Ga2B4As3Sb3 (P3m1)
functional: MACE-MPA-0 (machine-learned potential)
elastic stiffness constant C44: 36.07 GPa
Poisson's ratio from the Hill-averaged bulk and shear moduli: 0.302
empirical Vickers hardness estimate: 6.476 GPa
longitudinal sound velocity vl (polycrystalline): 5.231 km s⁻¹
polycrystalline transverse sound velocity: 2.788 km s⁻¹
Debye temperature from elastic constants: 345.2 K

GaSiO3 (P-31m)
functional: MACE-MPA-0+D3(BJ) (machine-learned potential)
elastic stiffness constant C44: 32.38 GPa
Poisson's ratio from the Hill-averaged bulk and shear moduli: 0.305
longitudinal sound velocity vl (polycrystalline): 7.457 km s⁻¹
polycrystalline transverse sound velocity: 3.951 km s⁻¹
Debye temperature from elastic constants: 581.0 K

Lu4Au3Li (P4/mmm)
functional: PET-OMat-S (machine-learned potential)
elastic stiffness constant C44: 31.11 GPa
Poisson's ratio from the Hill-averaged bulk and shear moduli: 0.312
longitudinal sound velocity vl (polycrystalline): 2.830 km s⁻¹
polycrystalline transverse sound velocity: 1.478 km s⁻¹
Debye temperature from elastic constants: 174.9 K

Pb2CdSnTe4 (R3m)
functional: DFT-PBEsol
elastic stiffness constant C44: 22.87 GPa
Poisson's ratio from the Hill-averaged bulk and shear moduli: 0.323
longitudinal sound velocity vl (polycrystalline): 3.096 km s⁻¹
polycrystalline transverse sound velocity: 1.584 km s⁻¹
Debye temperature from elastic constants: 168.0 K

NaGeSb (P3m1)
functional: WC
elastic stiffness constant C44: 12.78 GPa
Poisson's ratio from the Hill-averaged bulk and shear moduli: 0.251
longitudinal sound velocity vl (polycrystalline): 3.541 km s⁻¹
polycrystalline transverse sound velocity: 2.040 km s⁻¹
Debye temperature from elastic constants: 222.4 K

Zr2Pt2GaSb (I-42d)
functional: PET-OMAD-S (machine-learned potential)
elastic stiffness constant C44: 72.85 GPa
Poisson's ratio from the Hill-averaged bulk and shear moduli: 0.308
longitudinal sound velocity vl (polycrystalline): 4.666 km s⁻¹
polycrystalline transverse sound velocity: 2.460 km s⁻¹
Debye temperature from elastic constants: 300.2 K

V4W (R-3m)
functional: PET-OMat-S (machine-learned potential)
elastic stiffness constant C44: 43.58 GPa
Poisson's ratio from the Hill-averaged bulk and shear moduli: 0.423
longitudinal sound velocity vl (polycrystalline): 4.998 km s⁻¹
polycrystalline transverse sound velocity: 1.828 km s⁻¹
Debye temperature from elastic constants: 256.5 K

SrYGa (P4/nmm)
functional: MACE-MPA-0 (machine-learned potential)
elastic stiffness constant C44: 15.84 GPa
Poisson's ratio from the Hill-averaged bulk and shear moduli: 0.268
longitudinal sound velocity vl (polycrystalline): 3.707 km s⁻¹
polycrystalline transverse sound velocity: 2.086 km s⁻¹
Debye temperature from elastic constants: 216.8 K